First-principles data

In4NSb2As in Pm by PBEsol → E_f 0.1 eV/atom